Simulation summary

Within HISS, Co3Ag2Cu3 (space group Cm) is found to have an electronic density of states near the Fermi level (within about 0.4 eV) of 0.226 states/eV per atom, a spin polarization near the Fermi level of -12.81 % and a largest local spin magnetic moment μ_spin of 2.001 μ_B. Within r2SCAN+SOC, a silicon-on-gallium substitution in rhombohedral Ca4Ag2InGa (space group R-3m) (1 in 4) is found to have an electronic density of states near the Fermi level (within about 0.4 eV) of 0.562 states/eV per atom. Within DFT-PBEsol, a neutral Sc vacancy (site 1 of 2) in MgSc4Cu5 (space group P4/mmm) (40-atom cell) is found to have an electronic density of states near the Fermi level (within about 0.4 eV) of 0.727 states/eV per atom. Within PET-OMAD-S (machine-learned potential), a carbon-on-boron substitution in tetragonal Mg2TiIr5B2 (space group P4/mbm) (1 in 8) is found to have an energy of substitution of 2.4 eV. A titanium-on-bismuth substitution (site 2 of 2) in trigonal CuBi4Te7 (space group P-3m1) (1 in 12) was studied in rVV10, where its electronic density of states near the Fermi level (within about 0.4 eV) equals 0.539 states/eV per atom. Within PET-OMat-S (machine-learned potential), monoclinic Nb4MnRuIr6 (space group C2/m) is found to have a transverse elastic wave velocity in the polycrystal of 2.845 km s⁻¹ and a Debye temperature ΘD from the average sound velocity of 380.7 K. A neutral calcium monovacancy (17-fold site) in monoclinic Ca3Mg3In8 (space group C2/m) (28-atom cell, from the pure elements) was studied in r2SCAN+SOC (remark: doubtful: it includes the strain energy of another functional's geometry), where its defect formation enthalpy ΔHf equals 2.0 eV. Within DFT-PBEsol, a strontium-on-rubidium substitution in tetragonal Rb2NiCl5 (space group I4mm) (1 in 8) is found to have a total spin magnetic moment of the cell of 4.919 μ_B and a largest local spin magnetic moment μ_spin of 1.011 μ_B. Within sX-LDA, the (11-20) surface of NaLuSe2 (space group R-3m) (6.0 Å film) (remark: doubtful: it includes the strain energy of another functional's geometry) is found to have a surface energy per unit area of 1.0 J/m^2. A sheet of SbTeBr (space group P3m1) (5 layers) was studied in rVV10, where its energy of cleavage equals 0.5 J/m^2. Neutral antisite arsenic on the indium sublattice (site 3 of 3) in trigonal In3Ga3As2Sb4 (space group P3m1) (36-atom cell, from the pure elements) was studied in DFT (LDA) (remark: doubtful: it includes the strain energy of another functional's geometry), where its defect formation enthalpy ΔHf equals 1.6 eV. A neutral carbon monovacancy in rhombohedral Sc3C (space group R-3m) (36-atom cell) was studied in hybrid DFT (HSE06), where its electronic density of states near the Fermi level (within about 0.4 eV) equals 0.881 states/eV per atom.